gaseous SeMe(NHMe), name: methyl(methylamido)selenium by binary-encounter-Bethe (BEB) theory on G0W0 levels//ωB97X-D3(BJ) (remark: this method missed its lab check) -> total electron ionization (EI) cross-section maximum 13.5 Å²
In-O bond breaking in In(OH)2(H2O)-OSn(OH)3 by aqueous H3PO4, as a cluster model of an oxide of In, Ga, Zn or Sn (IGZO, ITO and the like), extra explicit waters: 3, etchant: 1 M, path: new group binds to the metal first by ωB97M-V/SMD//B3LYP-D4 (remark: this method missed its lab check; the metal has fewer neighbors than in many solids, so may react far more easily than its film; the metal may hold too few waters; ωB97M-V's barriers on metals are below measured ones; forms with a further bridge, which can be much lower, were left out) -> gas-phase electronic component of the free-energy barrier at 25 °C -136.4 kJ mol⁻¹, ΔZPE‡ at 25 °C -4.0 kJ mol⁻¹, finite-temperature enthalpy correction to the Gibbs free energy barrier (without ZPVE) at 25 °C -1.8 kJ mol⁻¹, entropic component of the activation free energy (−TΔS, 25 °C) 2.7 kJ mol⁻¹
AlN in the NaCl (B1) structure containing 8.33% lithium and 16.7% silicon on the metal sites, fully relaxed, single Al36Si8Li4N48 SQS by DFT (r2SCAN) (remark: not checked against measurements) -> cell length a 4.019 Å
CH3C(N)NC* → CH2C(N)NC* + H* on Al/Ru-terminated RuAl(110) by rev-vdW-DF2 -> d(C–H) at the transition state for the bond being cleaved 1.55 Å, modulus of the imaginary harmonic frequency of the transition structure on a rigid slab 758 cm⁻¹, transition-state net Bader charge of the adsorbate -1.56 e, ZPE correction to the forward barrier -0.12 eV
gaseous MnI, name: manganese monoiodide by binary-encounter-Bethe (BEB) theory on G0W0 levels//ωB97X-D3(BJ) (remark: not checked against measurements) -> electron-impact total ionization cross section (TICS) at 50 eV 10.0 Å², electron-impact total ionization cross section (TICS) at 70 eV 9.82 Å², electron-impact total ionization cross section (TICS) at 100 eV 9.09 Å², electron-impact total ionization cross section (TICS) at 200 eV 6.90 Å², electron-impact total ionization cross section (TICS) at 500 eV 4.02 Å², electron-impact total ionization cross section (TICS) at 1000 eV 2.45 Å²
hafnium dioxide (space group Pca21, no. 29), hafnium-site tantalum adjacent to hafnium-site zirconium, charge -1, spin 1, about C1 symmetry, nucleus: Hf with 7 O at 2.05 to 2.23 Å, 3.42 Å from the atom with the most spin by hybrid DFT (HSE06) (remark: the electron may be partly the host's own) -> local spin population from Voronoi analysis 0.011 electrons, local s-channel spin population (PAW-sphere projection) 0.001 electrons, Nd↑ − Nd↓ in the atom's PAW sphere 0.010 electrons
interstitial O near the interface of HfO2 on GaN(0001), 3.5 Å into the amorphous HfO2 from interface 1, the Ga face, (0001), of GaN against HfO2, bonded to 3 Hf + 1 O at charge 0, bonded to 4 Hf at charge -2, Fermi level at the VBM of GaN, against O2 molecules by DFT (r2SCAN) (remark: one site in one model; includes a wider rearrangement of the stack; not converged with the cell's size; not checked against measurements) -> E^f (q = 0) 0.83 eV, E^f (q = -2) 1.14 eV
an intermediate of the gas-phase ligand exchange Ni(acac)2 + SiH3N(CH3)2 → Ni(N(CH3)2)(acac) + SiH3OC(CH3)(CHC(CH3)(O)), triplet, with both the old and the new bonds; acac: acetylacetonate by ωB97X-D3(BJ) (remark: a ground state's spin is unsure) -> S − ΣS(free reactants) at 298 K, 1 bar -216.5 J/(mol K)
zircon-type ZrSiO4, gold interstitial defect by r2SCAN with HSE06 band edges (remark: a lower state may be missing; spin-orbit coupling matters here, and is left out; less sure for a partly filled d or f shell; the carriers may be the host's own; an unsure finite-size correction; the host's gap may be too narrow) -> ε(+2/+3) − Ev 1.17 eV, Ec − ε(+2/+3) 5.28 eV
corundum (aluminium oxide), oxygen-site nitrogen adjacent to aluminum-site yttrium, charge 0, spin 1/2, about C1 symmetry, nucleus: Al with 5 O at 1.83 to 1.99 Å and 1 N at 1.92 Å, 1.92 Å from the atom with the most spin by r2SCAN on HSE06 geometries (remark: the sign means little, as η is near 1) -> ²⁷Al quadrupolar coupling constant 4.21 MHz
amorphous mixed oxide of indium, gallium and zinc in the atomic proportions 10:1:1, Zn atom (neighbours O at 1.94, 1.94, 1.96 and 2.17 Å; nearest metal In at 2.97 Å; 2.18 Å from the defect) at an O vacancy (charge +2; the missing O was bonded to 2 In and 2 Zn; nearest metals Zn at 2.2 Å, In at 2.3 Å, In at 2.5 Å, Zn at 2.5 Å and In at 3.4 Å) by HSE06 on r2SCAN geometries (remark: such values missed their lab check; a learned potential made the glass) -> C_Q (e²qQ/h) of ⁶⁷Zn 33.2 MHz, quadrupole asymmetry parameter η 0.58
unpassivated GaAs(110) surface, reaction Ti(NMe2)4 → Ti(NMe2)3* + NMe2* (dissociative adsorption), 1.35 nm² surface cell by r2SCAN+rVV10 (remark: the saddle covers only a later part of the step; the saddle may be that of another motion) -> q_Bader of the reacting Ga atom at the TS 1.01 e, q_Bader of the reacting As atom at the TS -0.94 e, q_Bader of the reacting Ti atom at the TS 1.98 e, q_Bader of the reacting N atom at the TS -1.21 e
monolayer MoS2, one impact of a neutral 25 eV N atom, 0° incidence along the surface normal, b = 1.44 Å and b = 1.89 Å for two top-layer S atoms, Ts = 0 K by PBEsol molecular dynamics (remark: not checked against measurements; one trajectory, not a mean) -> largest energy transferred to a single slab atom 1.57 eV
elemental silicon, bismuth at a substitutional site adjacent to a carbon interstitial defect, net magnetization 1 μB (q = 0), 0 μB (q = -1) by HISS + one-dimensional multiphonon theory with HSE06 coupling (remark: other routes probably dominate; such values missed their lab check badly, and real capture can be far faster) -> direct multiphonon-emission cross section for conduction-band electron capture at 300 K, q = 0 3.8e-16 cm²
hafnium zirconate (space group Pc, no. 7), hafnium-site tantalum adjacent to hafnium-site yttrium, polar orthorhombic phase, Hf and Zr in alternate (001) planes, charge +1, spin 1/2, about C1 symmetry, nucleus: Ta with 7 O at 1.93 to 2.20 Å, part of the defect, 4.32 Å from the atom with the most spin by hybrid DFT (HSE06) (remark: transition-metal guests' couplings missed their lab check; a lower, rearranged state exists; the PAW potential made test molecules' isotropic parts too large; the isotropic part lacks core polarization; in a test radical the isotropic part was over 25% off the all-electron value) -> A_iso(¹⁸¹Ta) 0.40 MHz
reaction Hf(NH3)Cp2Cl2* → HfCp2Cl2* + NH3* on Hf/N-terminated HfN(100) by harmonic transition-state theory on RPBE//rev-vdW-DF2 (remark: only an estimate, as no saddle converged) -> log10 of the forward rate constant in s⁻¹ at 200 °C 13.0, log10 of the forward rate constant in s⁻¹ at 300 °C 13.1, log10 of the forward rate constant in s⁻¹ at 400 °C 13.1, log10 of the reverse rate constant in s⁻¹ at 300 °C, per site at unit coverages 0.6